Computed values

NiSi4P3 [R3m] | r2SCAN | crystal density 3.08 g/cc | energy relative to competing phases 76 meV per atom | E_coh 4.37 eV per atom | density of states at the Fermi energy 0.20 per eV per atom
Ca2Ti3O8 [C2/m] | r2SCAN | max. principal κ_L (300 K, BTE, r2SCAN) 3.66 W/(m·K)
rocksalt YbO | r2SCAN | net spin moment 0.00 μB per atom
LiIn3GaP3TeS [C2] | HSE06 | calculated band gap 1.15 eV
C54 TiGe2 [Fddd] | r2SCAN | shear elastic modulus 92 GPa | Young's modulus E 220 GPa
TiMo2Al [Fm-3m] | r2SCAN | crystal density 7.19 g/cc | E_coh 4.86 eV per atom | density of states at the Fermi energy 1.434 per eV per atom
Na2NbN2 [R-3m] | r2SCAN+rVV10 | width of the transparency window above the lowest plasmon 0.00 eV | hyperbolic bandwidth 0.39 eV | metric chroma (C*) 16 | color coordinate L* 56 | CIELAB red–green component 7 | b* (yellowness/blueness) -14
HfO2 [C2/m] | r2SCAN | net spin moment 0.00 μB per atom